With r²SCAN+rVV10, we obtain for a surface Ti atom (bonded to 4 O, and to N of the adsorbate; 0.9 Å below the adsorbate-free surface's top heavy atom) beside the adsorbed product of the step Hf(NMe2)3* → Hf(NMe2)2* + NMe2* (earlier: Hf(NMe2)4 dissociates at its bond to NMe2) on bare anatase TiO2(101) (coverage 0.86 per nm²) (remark: the product may have lower forms) a shortest Ti-O bond distance of 1.86 Å, a longest Ti–O bond of 2.02 Å and a Ti–N bond length to the adsorbate of 1.91 Å.
Calculations on a Ga atom (bonded to 4 O; 3.91 Å from the defect) at an O vacancy (charge 0; the missing O was bonded to 2 Ga and 1 Zn; nearest metals Ga at 1.7 Å, Zn at 1.7 Å, Ga at 2.4 Å, Ga at 3.2 Å and Ga at 3.5 Å) in amorphous ternary oxide containing gallium and zinc in a mole ratio of 2 to 1 with HSE06 on r²SCAN geometries (remark: such values missed their lab check; a learned potential made the glass) yield a ⁷¹Ga quadrupolar coupling constant C_Q of 25.0 MHz.
With DFT (r2SCAN), we obtain for H interstitial near the amorphous HfO2/amorphous In2O3 interface (depth of 2.1 Å in amorphous HfO2 from interface 1, 1 O neighbor(s) in charge state +1, 2 Hf and 1 In neighbor(s) in charge state -1) (remark: one site in one model; one charge is only metastable; not converged with the cell's size; its depth differs with its charge; the same calculation in HSE06 missed its lab check) an Et − Ev (+1/-1), a-In2O3 of 2.86 eV.
Calculations on the formation of CHOH* and O* from HCOOH* on the Ir(111) slab with EtCp preadsorbed at a surface density of 1.9 nm⁻² (in-plane cell area 1.61 nm²) with optB88-vdW//rev-vdW-DF2 (remark: the same calculation in rev-vdW-DF2 missed its lab check on clean surfaces' barriers; it binds differently on the clean surface; the clean surface's cell may differ in width) yield a ΔΔE_TS (covered − clean, each vs. gas phase) of 0.00 eV.
With r²SCAN+rVV10, we obtain for one triplet O2 molecule in amorphous Al2O3 (at one cell's lowest site, centred 2.47 Å from the nearest atom of the undisturbed glass, closest contact O to Al 2.40 Å) (remark: not checked against measurements; a learned potential made the glass; the search can miss sites where the gas takes an electron or reacts) a binding energy of the dissolved species in the host (free gas as zero, negative if bound) of 1.02 eV and an E_sol(with ZPE) − E_sol(without ZPE) of 0.06 eV.
With hybrid DFT (HSE06), we obtain for H substituting for O in a stack of amorphous HfO2 sandwiched between TiN(001) electrodes (site coordinated to 2 Hf and 1 Ti, 1.8 Å from the electrode's surface plane at interface 1, 8.6×10¹³ cm⁻²) (remark: one site in one model; only its sign was checked against measurements) an electron barrier shift (positive for an increase in effective work function) of -0.09 eV.
With rev-vdW-DF2, we obtain for Si2Cl6 on Ni/Si-terminated NiSi(111) with 6.9 preadsorbed CO per nm² (in-plane cell area 1.16 nm²) (remark: the surface itself rearranges) a Bader charge on the adsorbate (net) of 0.01 e, a ΔΦ (after minus before adsorption) of -0.28 eV and a highest harmonic vibrational frequency of the adsorbate of 599 1/cm.
Calculations on the sulfur-fluorine pair (S_O–F_i) in α-quartz SiO2 (charge 0, spin 1/2, about C1 symmetry, nucleus: O with 2 Si at 1.61 to 1.62 Å, 2.89 Å from the atom with the most spin) with PBEsol on HSE06 geometries yield an isotropic hyperfine interaction with the oxygen-17 nucleus of -7.82 MHz, a ¹⁷O anisotropic hfi parameter (A∥ − a)/2 of -6.97 MHz, a ¹⁷O quadrupolar coupling constant CQ of -4.62 MHz and an atomic spin population (Voronoi partitioning) of 0.044 electrons.
With HISS, we obtain for one F atom replacing one O atom in amorphous In-Zn oxide (In:Zn atomic ratio 2:1) (at the oxygen site bound to zinc at 1.96 and 2.04 Å and to indium at 2.13 and 2.20 Å prior to defect formation) (remark: a learned potential made the glass; not checked against measurements; one site in one model) a Fermi level, counted upwards from the conduction band minimum, at which the ion takes two electrons and parts into a neutral O vacancy and a distant ion (charge +1) of 0.56 eV.
Calculations on a freestanding NW (wire axis ∥ [100], D = 0.59 nm) of Nb3Al (Pm-3n) (8-atom Al2Nb6 repeat unit) with PBEsol on rescaled r²SCAN geometries (remark: not checked against measurements) yield an excess energy with respect to bulk at 0 K of 1.830 eV per atom and an energy relative to bulk, normalised to the nominal surface area (T = 0 K) of 2.48 J m-2.
Calculations on TaCp2 adsorbed on N-terminated ε-TaN(10-11) with rev-vdW-DF2 yield a Bader charge on the adsorbate (net) of -0.17 e, a work function shift on adsorption at 1 adsorbate per 1.96 nm² of -0.52 eV and a highest harmonic vibrational frequency of the adsorbate of 3160 1/cm.
Calculations on substitutional B on the Ga site at the As-core 90° Shockley partial in GaAs (F-43m) (Burgers vector 1/6⟨112⟩, line along ⟨110⟩, glide plane (111), core structure: glide set, with the double-period reconstruction, one defect per 16.0 Å of line) with dielectric-dependent r²SCAN hybrid on r²SCAN geometries (remark: the same calculation in r2SCAN missed its lab check in Si) yield an Eb to the dislocation (q = 0, Eb > 0 attractive) of 0.42 eV.
With optB86b-vdW on r²SCAN geometries, we obtain for scandium diffusing by the vacancy mechanism in MoP (P-6m2) (replacing molybdenum, with a molybdenum-site vacancy as its partner) (remark: the same calculation in r2SCAN missed its lab check; a structure wasn't relaxed in its final electronic state) a diffusion activation energy at constant vacancy concentration of 3.87 eV.
Calculations on an H atom (neighbours Ga at 1.68 Å (which has 3 O), In at 1.92 Å (4 O); nearest O at 2.67 and 2.71 Å) at an O vacancy with one H 3.2 Å away (charge 0; as H on metal; the missing O was bonded to 3 In and 1 Ga; the metals nearest to the vacant site are In at 1.9 Å, Zn at 2.1 Å, In at 2.3 Å, Ga at 3.0 Å and Ga at 3.5 Å) in amorphous InGaZnO4 of low density (5.53 g/cm³) with LAK on r²SCAN geometries (remark: not checked against measurements; a learned potential made the glass; this form is never the stable one in HSE06) yield a ¹H a_iso of 6.6 MHz, a principal value of A(¹H) with the smallest magnitude of 5.4 MHz, a ¹H hyperfine interaction along the principal axis of second-strongest coupling of 5.7 MHz and a principal value of A(¹H) with the largest magnitude of 8.7 MHz.
Calculations on the yttrium-hydrogen pair (Y_La–H_i) in hexagonal La2O3 (P-3m1) (charge 0, spin 1/2, about Cs symmetry, nucleus: La with 7 O at 2.35 to 2.74 Å, 4.81 Å from the atom with the most spin, mean of 2 alike) with DD-PBE0 on HSE06 geometries (remark: this charge is never the stable one) yield an atomic spin population (Voronoi partitioning) of 0.004 electrons.
With DFT (r2SCAN), we obtain for cadmium impurity on a silicon site at a pure-edge Lomer dislocation in Si (Fd-3m) (Burgers vector 1/2⟨110⟩, line along ⟨110⟩, glide plane (001), core structure: 5/7 ring, one defect per 15.4 Å of line) (remark: this method missed its lab check; the crystal between the cell's cores is strongly sheared) a segregation energy to the dislocation with EF at VBM + 0.21 eV, sign chosen so that positive means attraction of 1.68 eV and a segregation energy to the dislocation with EF at VBM + 0.54 eV, sign chosen so that positive means attraction of 1.82 eV.